DFT results

| Compound | Symmetry | Case | Theory | Remark | Result |
|---|---|---|---|---|---|
| MoP | P-6m2, no. 187 | freestanding 1.75 nm thick membrane with (0001) surface orientation, made, 11 atomic layers, Mo-terminated on both sides, ordered O adlayer of 5.5 atoms/nm² on the top surface, T = 300 K, transport along [1-100] | RPBE on rescaled r2SCAN geometries | not checked against measurements | ballistic conductance per width (Fermi level shifted by -0.2 eV) 12.3 G₀/nm; ballistic conductance per width (Fermi level shifted by -0.1 eV) 12.3 G₀/nm; ballistic conductance per width (Fermi level shifted by +0.1 eV) 12.0 G₀/nm; ballistic conductance per width (Fermi level shifted by +0.2 eV) 12.1 G₀/nm |
| bare Ge(100) in the p(2×2) buckled-dimer reconstruction | - | Ge atom (in GeH3; bonded to 3 H, and to Ge of the surface) of reacted GeH4 (split into GeH3 (on Ge) and H (on Ge)), θ = 0.78 nm⁻² | HSE06 ΔSCF on r2SCAN+rVV10 geometries | not checked against measurements; a 3p hole stands in for the 3d one; other products may be lower | core-level Ge 3d5/2 binding-energy shift (relative to Ge bonded to 4 H in gaseous GeH4) -2.01 eV |
| amorphous oxide with a metal composition of In:Ga:Zn = 10:1:1 | - | O atom (bonded to 2 In and 1 Ga; 3.64 Å from the defect) at an O vacancy holding one H (charge +1; as H on metal; the missing O was bonded to 4 In; nearest metals In at 2.0 Å, In at 2.3 Å, In at 2.6 Å, In at 2.7 Å and Ga at 3.4 Å) | HSE06 on r2SCAN geometries | such values missed their lab check; a learned potential made the glass | quadrupole coupling C_Q of ¹⁷O 4.70 MHz |
| amorphous InGaZnO4 of low density (5.24 g/cm³) | - | Ga atom (bonded to 5 O; 3.09 Å from the defect) at an O vacancy holding one H (charge -1; as H on metal; the missing O was bonded to 2 In and 1 Zn; nearest metals In at 1.6 Å, In at 1.8 Å, Zn at 2.2 Å, Zn at 2.6 Å and In at 3.4 Å) | LAK on r2SCAN geometries | such values missed their lab check; a learned potential made the glass; metals trap two of the electrons, and in HSE06 such forms are almost never as stable as charge +1 | quadrupole coupling C_Q of ⁷¹Ga 12.5 MHz |
| 4H-SiC | P63mc | interstitial H, 4H polytype, charge 0, spin 1/2, about C3v symmetry, nucleus: C with 4 Si at 1.88 to 1.89 Å, 3.83 Å from the atom with the most spin, mean of 3 alike | DFT-HSE06 | this charge is never the stable one | principal ¹³C hyperfine value (smallest in size) 14.4 MHz; principal ¹³C hyperfine value (middle in size) 14.4 MHz; principal ¹³C hyperfine value (largest in size) 19.8 MHz; core-polarization part of the isotropic ¹³C hyperfine coupling -1.51 MHz |
| zinc-blende Ge0.5Si0.5 | - | Ge-site O (O_Ge), host modeled as ordered, neutral charge state, relaxed off-site geometry similar to O_i + neighboring vacancy, 1E20 defects/cc | PBEsol (partly with r2SCAN force constants) + T-matrix and Boltzmann transport | the same calculation in r2SCAN missed its lab check; from a small supercell, whose images affect the defect strongly; the real, disordered material conducts heat much less well; sensitive to a small gap between the defect's levels | lattice thermal conductivity at 300 K (with only the defect's mass change) 76.5 W/(m K); lattice thermal conductivity at 300 K (with only the defect's force-constant change) 30.3 W/(m K) |
| hydroxylated monoclinic HfO2(-111) surface (2.3 terminal OH/nm², 2.3 bridging OH/nm²) | - | C atom (bonded to 3 H and N; one of 6 alike) of intact adsorbed HfCp(NMe2)3, θ = 0.76 nm⁻² | r2SCAN+rVV10 | - | shortest bond length C-H 1.09 Å; longest bond length C-H 1.11 Å; bond length C-N 1.49 Å; height above the adsorbate-free surface's top heavy atom 1.1 Å |
| HfNi2Sb | P6_3/mmc, no. 194 | r²SCAN geometry | PBEsol + Boltzmann transport with a constant relaxation time | the same calculation in r2SCAN missed its lab check on Hall coefficients for a constant mean free path; so anisotropic that a polycrystal's value can lie far from the mean | ordinary weak-field Hall coefficient at 295 K (negative if electron-like) (field along a) 3.81 ×10⁻¹⁰ m³/C; ordinary weak-field Hall coefficient at 295 K (negative if electron-like) (field along c) 8.26 ×10⁻¹⁰ m³/C; ordinary weak-field Hall coefficient at 295 K (negative if electron-like) (averaged over directions) 5.29 ×10⁻¹⁰ m³/C |
| gaseous Ir(EtCp)(C2H4)⁺ | - | doublet, cation of: (ethylcyclopentadienyl)(ethylene)iridium | ωB97X-D3(BJ) | - | shortest Ir-C distance (center to ligand) 2.100 Å; longest Ir-C distance (center to ligand) 2.247 Å; C2H4-Ir-EtCp angle 144 degrees |
| an O dangling bond (backed by one Si) near the interface of SiO2 on the polar faces of 4H-SiC | - | 3.3 Å into the amorphous SiO2 from interface 1, the Si face, (0001), of 4H-SiC against SiO2, total charge 0, reaction: O-H + H′2 → O-H′ + HH′ | DFT-r2SCAN | one path at one site in one model; the same calculation in HSE06 missed its lab check | forward barrier 3.08 eV; reverse barrier 3.13 eV; reaction energy (final less initial state) -0.05 eV |
| (Sc + Sb)-doped rutile TiO2 (8-f.u. cell, Ti sites substituted with 2 Sc and 2 Sb) | - | lowest in energy of the arrangements tried, relaxed to σij = 0, C2/m space group | HSE06 on r2SCAN+rVV10 geometries | not checked against measurements | calculated band gap 3.60 eV |
| amorphous oxide of In and Zn in the atomic ratio 5:1 | - | O atom (bonded to 3 In and 1 Zn; 3.26 Å from the defect) at an O vacancy holding two H (charge +2; as one H on metal and a hydroxyl; the missing O was bonded to 4 In and 1 Zn; nearest metals Zn at 2.0 Å, In at 2.3 Å, In at 2.6 Å, In at 2.7 Å and In at 2.8 Å) | HSE06 on r2SCAN geometries | such values missed their lab check; a learned potential made the glass; the sign means little, as η is near 1 | quadrupole coupling C_Q of ¹⁷O -1.69 MHz |
| anatase-type TiO2 with Ti-site co-doping by 1 Gd and 1 Ta per 8 formula units | - | lowest-energy configuration in the search, zero-stress geometry, symmetry P1, a ≤ b along the parent anatase axes, single-domain crystal at constant strain, 0 K | r2SCAN+rVV10 with PBEsol's Born charges and ε∞ | this method missed its lab check; a very soft mode makes the permittivity uncertain along one axis; the cell is polar, so this may be a frozen ferroelectric's response | lowest principal static permittivity 22.0; middle principal static permittivity 50.9; highest principal static permittivity 58.3 |
| α-quartz SiO2 | - | O-site P (P_O), charge +1, spin 1, about C1 symmetry, nucleus: Si with 3 O at 1.59 Å and 1 P at 2.23 Å, 2.23 Å from the atom with the most spin | r2SCAN on HSE06 geometries | the ground state is unsure; the isotropic part lacks core polarization | isotropic ²⁹Si hyperfine coupling a -9.29 MHz; axial ²⁹Si hyperfine coupling b (A∥ = a + 2b) -1.90 MHz |
| SiH2I2 adsorbed on Si-terminated CoSi2(111) precovered with 4.0 (Cp) per nm² | - | surface cell area 1.49 nm² | r2SCAN+rVV10//rev-vdW-DF2 | the same calculation in rev-vdW-DF2 missed its lab check on clean surfaces | adsorption energy (negative if bound) -0.58 eV |
| an isolated pair of neutral K and V atoms | - | lowest electronic state found, the interaction energy over the bare nuclei's repulsion | scalar-relativistic r2SCAN | not checked against measurements | screening function (0.5 Å apart) 0.0711; screening function (0.6 Å apart) 0.0504; screening function (0.7 Å apart) 0.0350 |
| first transition state in the aqueous oxidation of the Si-H bond of Si(SiH3)2(OH)-H (a cluster model of silicon) by HO2⁻ | - | 3 further explicit waters, etchant at 1 mol/L, multistep oxidation; at this point: Si-O forms | ωB97M-V/SMD//B3LYP-D4 | - | Si-H Wiberg bond order (bond to the leaving group) 0.84; intrinsic atomic orbital charge on the central Si 0.73 e; intrinsic atomic orbital charge on the leaving H -0.22 e; Si-O Wiberg bond order (forming bond) 0.18 |
| amorphous Ga2O3 | - | O atom (bonded to 3 Ga; 3.80 Å from the defect) at an O vacancy (charge 0; the missing O was bonded to 3 Ga; nearest metals Ga at 1.2 Å, Ga at 1.9 Å, Ga at 2.5 Å, Ga at 3.3 Å and Ga at 3.4 Å) | HSE06 on r2SCAN geometries | such values missed their lab check; a learned potential made the glass; includes a lasting rearrangement of the glass | quadrupole coupling C_Q of ¹⁷O 3.67 MHz |
| orthorhombic ZrPbO3 | - | Zr-site Au (Au_Zr) | DFT-r2SCAN | - | distance from the Au atom to its nearest neighbour, O (charge +1) 2.01 Å; displacement of the Au atom from the lattice site (charge +1) 0.09 Å; distance from the Au atom to its nearest neighbour, O (charge -1) 2.02 Å; displacement of the Au atom from the lattice site (charge -1) 0.07 Å; distance from the Au atom to its nearest neighbour, O (charge -3) 2.01 Å; displacement of the Au atom from the lattice site (charge -3) 1.10 Å |
| O-site F dopant in amorphous InGaZnO (In/Ga/Zn = 5/1/3) | - | threefold O site in the pristine host, with Zn at 1.99 Å and In at 2.05 and 2.09 Å | DFT-HSE06 | a learned potential made the glass; not checked against measurements; one site in one model | reaction energy of filling the O vacancy (negative if favourable) (from ½F2, charge 0 when empty and +1 when filled, Fermi level at the conduction band minimum) -4.41 eV; reaction energy of filling the O vacancy (negative if favourable) (from ½F2, charge +2 when empty and +1 when filled, Fermi level at the conduction band minimum) -4.45 eV |
| Ta2Si | I4/mcm | 0.2 at.% excess Si | r2SCAN + transition-state theory with r2SCAN vibrations | this method missed its lab check on diffusion in compounds; a lower path may exist | Arrhenius activation energy at 300 °C of the net-transport (not tracer) diffusivity of whole formula units (in the basal plane) 4.86 eV; log10 of the net-transport (not tracer) diffusivity of whole formula units in cm²/s at 100 °C (in the basal plane) -70.5; log10 of the net-transport (not tracer) diffusivity of whole formula units in cm²/s at 300 °C (in the basal plane) -47.7; log10 of the net-transport (not tracer) diffusivity of whole formula units in cm²/s at 400 °C (in the basal plane) -41.3; prefactor of the net-transport (not tracer) diffusivity of whole formula units (in the basal plane) 1e-05 cm²/s; activation volume of the net-transport (not tracer) diffusivity of whole formula units (in the basal plane) 1.22 atomic volumes |
| Hf-site Re in free-standing 1T-HfSe2 single layer | - | - | DFT-HSE06 | such sites, shapes and spins missed their lab check | net spin moment (charge -2) 1 μB; distance from the Re atom to its nearest neighbour, Se (charge -2) 2.55 Å; Bader charge of the Re atom (charge -2) 0.64 e |
| reaction Mo((CH3)3CN)2(N(CH3)2)2* + H* → Mo((CH3)3CN)2(N(CH3)2)* + HN(CH3)2* on Si-terminated tetragonal MoSi2(112) | - | - | harmonic transition-state theory on optB88-vdW//rev-vdW-DF2 | the same calculation in rev-vdW-DF2 missed its lab check on barriers; the barrier may be far too high, as the path may not begin at the reactant's lowest pose | log10 of the forward rate constant in s⁻¹ (200 °C, per site at unit coverages) -3.4; log10 of the forward rate constant in s⁻¹ (300 °C, per site at unit coverages) -0.4; log10 of the forward rate constant in s⁻¹ (400 °C, per site at unit coverages) 1.8; log10 of the backward rate constant in s⁻¹ (300 °C, per site at unit coverages) -7.9 |
| Pt(001)/P4mm-PbTiO3(001)/Pt(001) junction in short circuit | - | 16 cation planes thick, ending in TiO2 below and PbO above, fcc Pt strained to fit the film, abrupt single-domain model, polarized away from the top interface, planes counted from the interface that the polarization points away from | r2SCAN+rVV10 | not checked against measurements | density of states at the Fermi level in cation plane 1 0.13 per eV per cation; density of states at the Fermi level in cation plane 2 0.032 per eV per cation; density of states at the Fermi level in cation plane 3 0.0060 per eV per cation; density of states at the Fermi level in cation plane 4 0.0014 per eV per cation; density of states at the Fermi level in cation plane 5 0.00026 per eV per cation; density of states at the Fermi level in cation plane 6 7.1e-05 per eV per cation |
| the reaction RuO(dmpd)* → Ru(dmpd)* + O* on Ru(10-11) | - | dmpd: 2,4-dimethylpentadienyl | rev-vdW-DF2 | - | Ru-O distance in the transition state (breaking bond) 2.38 Å; magnitude of the transition state's imaginary frequency (rigid slab) 141 cm-1; net Bader charge on the adsorbate in the transition state -1.00 e; zero-point correction to the forward barrier 0.00 eV |
| Ni2Ge | P63/mmc | r2SCAN structure | LAK + Boltzmann transport with a constant mean free path | not checked against measurements; the lattice has imaginary phonons at 295 K in one or more functionals | transverse orbital magnetoresistance Δρ/ρ (averaged over three axes, with field times mean free path at 100 T nm) 0.76 %; transverse orbital magnetoresistance Δρ/ρ (averaged over three axes, with field times mean free path at 1000 T nm) 20 %; longitudinal orbital magnetoresistance Δρ/ρ (averaged over three axes, with field times mean free path at 100 T nm) 0.37 %; longitudinal orbital magnetoresistance Δρ/ρ (averaged over three axes, with field times mean free path at 1000 T nm) 9.3 % |
| elementary step CH3CH(CH3)NC(CH3)NC(CH3)CH3* + * → CH3CH(CH3)NC(CH3)NC(CH2)CH3* + H* on Cu(111) | - | - | harmonic transition-state theory on rev-vdW-DF2 | this method missed its lab check on barriers | log10 of the forward rate constant in s⁻¹ (200 °C) 9.0; log10 of the forward rate constant in s⁻¹ (300 °C) 9.9; log10 of the forward rate constant in s⁻¹ (400 °C) 10.6; log10 of the backward rate constant in s⁻¹ (300 °C, per site at unit coverages) 7.5; log10 of the reaction probability per collision from the gas (300 °C) -1.3 |
| polar Pca2₁ phase of ZrO2 with 12.5 cat.% La and compensating vacancies on 3.12% of O sites | - | (111)-oriented film at 0% biaxial strain, single Zr28La4O62 special quasirandom structure | r2SCAN+rVV10 | not checked against measurements; the polar phase is strongly distorted | lattice constant a 5.271 Å; lattice constant b 5.144 Å; lattice constant c 5.201 Å |
| the asymmetric 27.8° grain boundary (2 -8 7)/(-10 4 1) (Σ13) in CsCl-type RuAl | - | - | DFT-PBEsol | not checked against measurements; a lower structure may exist | grain boundary energy 1.77 J/m² |
| Mo(110), with half a layer of O in threefold hollows (2×1) | - | surface Mo atom (bonded to 2 O and 10 Mo, and to C of the adsorbate; 1.1 Å below the adsorbate-free surface's top heavy atom) beside reacted AlMe2(OiPr) (split into C4H10AlO (on Mo and O) and CH3 (on Mo)), coverage 0.89 per nm² | r2SCAN on r2SCAN+rVV10 geometries | other products may be lower | Bader charge of Mo (ground state) 0.75 e; Bader charge of Mo (with the core hole, counting its charge) 0.28 e |
| gas-phase reaction HfCl3(NHiPr) → HfHCl3 + HN=CMe2 | - | - | transition-state theory on CCSD(T)//PBE0-D3(BJ) | not checked against measurements; the saddle lies below the separated products | log10 of the high-pressure rate constant in s⁻¹ (200 °C) -5.0; log10 of the high-pressure rate constant in s⁻¹ (300 °C) -1.6; log10 of the high-pressure rate constant in s⁻¹ (400 °C) 0.6 |
| SiMe3(OMe) adsorbed on amorphous Si2N2O with 1.7 NH2, 3.4 OH and 3.4 NH per nm² | - | 0.85 intact molecules per nm² | HSE06-D3//r2SCAN+rVV10 | not checked against measurements; one small patch, and a learned potential made the glass; the surface is metastable, as it has a lower form | adsorption energy (negative if bound) -0.85 eV |